- Ca8La4Ni3Ti6N18 (I4/mmm): PBEsol+DMFT at 600 K with a fixed double counting, paramagnetic paramagnet's gap by DMFT 0.0 eV, mass enhancement by DMFT 2.47, electronic heat capacity coefficient γ by DMFT, per formula unit 66.1 mJ/(mol K²), largest instantaneous local moment along one axis by DMFT 1.14 μB, paramagnet's largest lasting local moment along one axis by DMFT 0.63 μB
- Co2Pd3Zn4 (P4/nmm): r2SCAN+DMFT at 600 K with a fixed double counting, paramagnetic paramagnet's gap by DMFT 0.0 eV, paramagnet's largest lasting local moment along one axis by DMFT 1.00 μB
- magnesium vanadium sulfide MgV6S12 (P21/m), double counting: fixed, bands: r2scan, kelvin: 600: r2SCAN+DMFT at 600 K with a fixed double counting, paramagnetic paramagnet's gap by DMFT 0.0 eV, paramagnet's largest lasting local moment along one axis by DMFT 0.91 μB, largest instantaneous local moment along one axis by DMFT 1.96 μB
- cobalt hydride Co4H (Pm-3m), double counting: fixed, kelvin: 600: PBEsol+DMFT at 600 K with a fixed double counting, paramagnetic paramagnet's gap by DMFT 0.0 eV, mass enhancement by DMFT 2.10, electronic heat capacity coefficient γ by DMFT, per formula unit 59.7 mJ/(mol K²), paramagnet's largest lasting local moment along one axis by DMFT 0.90 μB, largest instantaneous local moment along one axis by DMFT 1.67 μB
- sodium iron arsenide NaFe4As12 (Im-3), double counting: fixed, bands: r2scan, kelvin: 600: r2SCAN+DMFT at 600 K with a fixed double counting, paramagnetic paramagnet's gap by DMFT 0.0 eV, paramagnet's largest lasting local moment along one axis by DMFT 0.64 μB, largest instantaneous local moment along one axis by DMFT 1.68 μB
- Nb2Fe intermetallic (P-3m1), double counting: fixed, bands: pbesol, kelvin: 600: PBEsol+DMFT at 600 K with a fixed double counting, paramagnetic paramagnet's gap by DMFT 0.0 eV, mass enhancement by DMFT 1.53, electronic heat capacity coefficient γ by DMFT, per formula unit 8.1 mJ/(mol K²), paramagnet's largest lasting local moment along one axis by DMFT 0.61 μB, largest instantaneous local moment along one axis by DMFT 1.89 μB
- C14 Laves phase Fe2Ti: PBEsol+DMFT at 600 K with a fixed double counting, paramagnetic paramagnet's gap by DMFT 0.0 eV, mass enhancement by DMFT 1.88, electronic heat capacity coefficient γ by DMFT, per formula unit 27.9 mJ/(mol K²), largest instantaneous local moment along one axis by DMFT 1.98 μB, paramagnet's largest lasting local moment along one axis by DMFT 0.79 μB
- Hf2TaMoMn5 intermetallic (R-3m), double counting: fixed, bands: r2scan, kelvin: 600: r2SCAN+DMFT at 600 K with a fixed double counting, paramagnetic paramagnet's gap by DMFT 0.0 eV, paramagnet's largest lasting local moment along one axis by DMFT 1.02 μB, largest instantaneous local moment along one axis by DMFT 2.25 μB
- Ti11CrAl6N6 (P31m), double counting: following, bands: r2scan, kelvin: 600: r2SCAN+DMFT at 600 K, paramagnetic paramagnet's gap by DMFT 0.0 eV
- V3S (P42/nbc): r2SCAN+DMFT at 600 K with a fixed double counting, paramagnetic paramagnet's gap by DMFT 0.0 eV, mass enhancement by DMFT 1.23, electronic heat capacity coefficient γ by DMFT, per formula unit 6.3 mJ/(mol K²), largest instantaneous local moment along one axis by DMFT 1.84 μB, paramagnet's largest lasting local moment along one axis by DMFT 0.11 μB
- La4NiGa3 intermetallic (Pmm2): PBEsol+DMFT at 600 K with a fixed double counting, paramagnetic paramagnet's gap by DMFT 0.0 eV, mass enhancement by DMFT 1.03, electronic heat capacity coefficient γ by DMFT, per formula unit 22.5 mJ/(mol K²), largest instantaneous local moment along one axis by DMFT 1.01 μB, paramagnet's largest lasting local moment along one axis by DMFT 0.06 μB
- niobium manganese carbide NbMn2C2 (P-3), double counting: fixed, bands: r2scan, kelvin: 600: r2SCAN+DMFT at 600 K with a fixed double counting, paramagnetic paramagnet's gap by DMFT 0.0 eV, paramagnet's largest lasting local moment along one axis by DMFT 0.50 μB, largest instantaneous local moment along one axis by DMFT 1.95 μB
- ScCo2Sn (Fm-3m), u: 6.9, double counting: fixed, bands: pbesol, kelvin: 600: PBEsol+DMFT at 600 K with U = 6.9 eV and a fixed double counting, paramagnetic paramagnet's gap by DMFT 0.0 eV, mass enhancement by DMFT 2.06, electronic heat capacity coefficient γ by DMFT, per formula unit 38.0 mJ/(mol K²), paramagnet's largest lasting local moment along one axis by DMFT 0.50 μB, largest instantaneous local moment along one axis by DMFT 1.44 μB
- Mn5Si3-type Cr5Si3, double counting: fixed, bands: pbesol, kelvin: 600: PBEsol+DMFT at 600 K with a fixed double counting, paramagnetic paramagnet's gap by DMFT 0.0 eV, mass enhancement by DMFT 2.76, electronic heat capacity coefficient γ by DMFT, per formula unit 79.2 mJ/(mol K²), paramagnet's largest lasting local moment along one axis by DMFT 1.54 μB, largest instantaneous local moment along one axis by DMFT 2.53 μB [expt.: Cr5Si3 (I4/mcm): band gap 0 eV (metallic, no gap)]
- Fe6Si2B (P-62m): r2SCAN+DMFT at 600 K with a fixed double counting, paramagnetic paramagnet's gap by DMFT 0.0 eV, instantaneous local moment by DMFT 2.05 μB, lasting local moment by DMFT 1.35 μB
- TiMn2 intermetallic (Cmcm), double counting: fixed, bands: pbesol, kelvin: 600: PBEsol+DMFT at 600 K with a fixed double counting, paramagnetic paramagnet's gap by DMFT 0.0 eV, mass enhancement by DMFT 2.05, electronic heat capacity coefficient γ by DMFT, per formula unit 27.2 mJ/(mol K²), paramagnet's largest lasting local moment along one axis by DMFT 1.11 μB, largest instantaneous local moment along one axis by DMFT 2.37 μB